DFT results

At the the RPA on a reaction (on r2SCAN's orbitals) level, Mo₅As₄ (#87) shows an energy released on reaction with solid S (RPA) of 1.25 eV per S atom.

At the the RPA on a reaction (on r2SCAN's orbitals) level, AuCd-type MoPt shows an energy released on reaction with solid S (RPA) of 1.25 eV per S atom.

At the the RPA on a reaction (on r2SCAN's orbitals) level, HfMo2 (Fd-3m) shows an energy released on reaction with solid S (RPA) of 2.88 eV per S atom.

According to the RPA on a reaction (on r2SCAN's orbitals, with some energies from r2SCAN), MoAlGe (Fdd2) (reaction: uptake_S) (remark: with the correction of another form of a product) has an energy released on reaction with solid S (RPA) of 1.89 eV per S atom.

According to the RPA on a reaction (on r2SCAN's orbitals), CaCuP (#194) has an energy released on reaction with solid S (RPA) of 2.30 eV per S atom.

According to the RPA on a reaction (on r2SCAN's orbitals), CaCo₂Si₂ (#139) has an energy released on reaction with solid S (RPA) of 4.22 eV per S atom.

At the the RPA on a reaction (on r2SCAN's orbitals) level, Ni₇Si (#225) shows an energy released on reaction with solid S (RPA) of 0.87 eV per S atom.